Mn2Co2Pd2GaAl [P-4m2] by DFT-r2SCAN => product of resistivity and electron mean free path along the least favourable axis 13.6 ×10⁻¹⁶ Ω m², current spin polarization 92 %
Ba3Cu4Ga2 [C2/m, monoclinic] by DFT-r2SCAN => product of resistivity and electron mean free path along the least favourable axis 52.3 ×10⁻¹⁶ Ω m²
NiMo6Se8 [P1, triclinic] by DFT-r2SCAN => product of resistivity and electron mean free path along the least favourable axis 404 ×10⁻¹⁶ Ω m²
Nb4Pd [C2/m, monoclinic] by DFT-r2SCAN => product of resistivity and electron mean free path along the least favourable axis 12.0 ×10⁻¹⁶ Ω m²
CaY2MgAu4 [R-3m, rhombohedral] by DFT-r2SCAN => product of resistivity and electron mean free path along the least favourable axis 14.5 ×10⁻¹⁶ Ω m²
La2SnSb4 [P-4m2, tetragonal] by r²SCAN+rVV10 => product of resistivity and electron mean free path along the least favourable axis 74.6 ×10⁻¹⁶ Ω m²
ordered Ba0.75Sr0.25 [P4/mmm, tetragonal] by DFT-r2SCAN => product of resistivity and electron mean free path along the least favourable axis 62.5 ×10⁻¹⁶ Ω m², current spin polarization 24 %
ScAlSi [Cmcm] by DFT-r2SCAN => product of resistivity and electron mean free path along the least favourable axis 28.9 ×10⁻¹⁶ Ω m²
Ta3WMo8 [P1, triclinic] by DFT-r2SCAN => product of resistivity and electron mean free path along the least favourable axis 11.8 ×10⁻¹⁶ Ω m²
Ti3Ni3Pd [P63/m, hexagonal] by DFT-r2SCAN => product of resistivity and electron mean free path along the least favourable axis 21.0 ×10⁻¹⁶ Ω m²
SrPtZn [Pnma] by DFT-r2SCAN => product of resistivity and electron mean free path along the least favourable axis 24.1 ×10⁻¹⁶ Ω m²
Sr2Ag4In5 [Fmmm, orthorhombic] by DFT-r2SCAN => product of resistivity and electron mean free path along the least favourable axis 21.7 ×10⁻¹⁶ Ω m²
Sc4TaN5 [Immm, orthorhombic] by DFT-r2SCAN => product of resistivity and electron mean free path along the least favourable axis 56.9 ×10⁻¹⁶ Ω m²
Ba2Pd6SnGe [C2/m, monoclinic] by DFT-r2SCAN => product of resistivity and electron mean free path along the least favourable axis 24.6 ×10⁻¹⁶ Ω m²
Y2ScPd3 [P-3m1, trigonal] by DFT-r2SCAN => product of resistivity and electron mean free path along the least favourable axis 11.7 ×10⁻¹⁶ Ω m²
NdIr3 [R-3m] by DFT-r2SCAN => product of resistivity and electron mean free path along the least favourable axis 16.5 ×10⁻¹⁶ Ω m²
Ba4SbTe2 [I41/amd, tetragonal] by r²SCAN+rVV10 => product of resistivity and electron mean free path along the least favourable axis 235 ×10⁻¹⁶ Ω m², current spin polarization 46 %
EuNi6S8 [R-3, rhombohedral] by DFT-r2SCAN => product of resistivity and electron mean free path along the least favourable axis 78.3 ×10⁻¹⁶ Ω m², current spin polarization 96 %
Sc2Fe3Co [P63/mmc, hexagonal] by DFT-r2SCAN => product of resistivity and electron mean free path along the least favourable axis 26.7 ×10⁻¹⁶ Ω m², current spin polarization 66 %
Np2AmO6 [P-3m1, trigonal] by r²SCAN+U => product of resistivity and electron mean free path along the least favourable axis 374 ×10⁻¹⁶ Ω m², current spin polarization 100 %
FeCo [P-3m1, trigonal] by DFT-r2SCAN => product of resistivity and electron mean free path along the least favourable axis 11.3 ×10⁻¹⁶ Ω m², current spin polarization 81 %
Pu2Rh3Si [R-3m] by DFT-r2SCAN => product of resistivity and electron mean free path along the least favourable axis 21.8 ×10⁻¹⁶ Ω m²
Pt2PoSe3 [C2/m, monoclinic] by r²SCAN+rVV10 => product of resistivity and electron mean free path along the least favourable axis 265 ×10⁻¹⁶ Ω m²
Ti4V2Ga3 [C2/m, monoclinic] by DFT-r2SCAN => product of resistivity and electron mean free path along the least favourable axis 44.7 ×10⁻¹⁶ Ω m²